Computed values

Sn₃Ba₄O₁₀ (I4/mmm, #139) by rigid-ion Morse (force field) → compression modulus 126 GPa
gallium mononitride, sheared by +6.75% between the [112̄0] and [11̄00] axes by GGA-PBEsol → energy relative to the unstrained structure 17.46 meV per atom, tangential stress 7.279 GPa
ZnBaAsI (R3̄m, #166) by DFT-LDA (remark: doubtful: it includes the strain energy of another functional's geometry) → ΔEf -1.11 eV/atom
B20 CoSi (P213), -1.2% uniaxial strain along [110] by HSE12s → cell volume per atom 10.1 Å^3/atom
CdAl2Se3Te (P1) by DD-RSH-CAM → calculated energy gap 3.10 eV
caesium hexachloroniobate(V) (R3̄m, #166) by r²SCAN+D3(BJ) (remark: without LO-TO splitting) → ω_max(Γ) 373 cm^-1
Sn3Si7 (I-4m2), at 1.5 GPa by HSE → cell volume per atom 23.5 Å^3/atom
AuGaSnS4 (I-4) by HSE → conduction-band effective mass 0.21 m_0
Mg2Hg2ZnS5 (R3m) by HLE17 → conduction-band effective mass 0.22 m_0
FePd2Cu (P4/mmm), +1.5% uniaxial strain along [001], other dimensions held by HISS (remark: doubtful: it relaxed to a cell whose proportions differ from the given one's by over 8%) → electronic DOS in a window of about ±0.2 eV centered on the Fermi energy 0.201 states/eV per atom, spin polarization around the Fermi energy -9.46 %, highest spin moment of any atom 3.642 Bohr magnetons, uniaxial stress (tension positive) 4.260 GPa
Pd4AgAl5 (P4/mmm) by PET-OMat-S (machine-learned potential) (remark: without LO-TO splitting) → ω_max(Γ) 311 cm^-1
MoHfS₃Te (P3m1, #156), at a pressure of 4 GPa by r²SCAN+D3(BJ)+SOC → electronic DOS in a window of about ±0.2 eV centered on the Fermi energy 0.543 states/eV per atom
In₅P₄As (R3m, #160) by GGA-PBEsol (remark: doubtful: the gap is so narrow that the bands may be inverted) → conduction-band effective mass 0.03 m_0
CsFr₂I₃Cl₆ (C2/m, #12) by MS0 → FrICl₂–CsICl₂ mixing energy (R3̄m endmembers as reference) 0.097 meV per atom
PtMoNb₂ (P4/mmm, #123) by MACE-MPA-0 (machine-learned potential) → elastic constant C44 56.79 GPa, Hill-averaged Poisson ratio 0.367, longitudinal sound velocity vl (polycrystalline) 4.992 km s⁻¹, vt (polycrystal) 2.287 km s⁻¹, Debye temperature derived from elastic moduli 299.8 K
KSbTe2 (R-3m) by GGA-PBEsol → conduction-band effective mass 0.13 m_0